DFT results

InNaFr$_{2}$F$_{6}$ (Fm-3m) by LDA+SOC → ΔH$_{f}$ -2.90 eV per atom
SiC (P4$_{2}$/mnm), under biaxial strain of +1.6% in the (001) plane by HSE06+BSE → BSE refractive index at 589 nm 2.691; vs expt.: unstrained SiC (α, wurtzite, P63mc): refractive index = 2.7 (at 420 nm, close to the bandgap wavelength)
GaZr$_{4}$C$_{2}$S (P-6m2) by hybrid DFT (HSE06) → ΔH$_{f}$ -1.22 eV per atom
SnZr$_{2}$ (I4/mmm) by DFT (PBEsol) → V/N 21.8 Å3/atom
CaCdMgSi2 (I-4m2) by TPSS → ΔH$_{f}$ -0.25 eV per atom
NaYRuH6 (F-43m), -2.4% biaxial strain in the (111) plane, other dimensions held by vdW-DF3-opt2 → calculated E$_{g}$ 2.56 eV
thortveitite-type Y$_{2}$Si$_{2}$O$_{7}$ by SevenNet-l3i5 (machine-learned potential) → ΔH$_{f}$ -3.22 eV per atom
AlB$_{2}$N$_{3}$ (I-4m2), pressure: 3 GPa by hybrid DFT (HSE06) → calculated E$_{g}$ 4.66 eV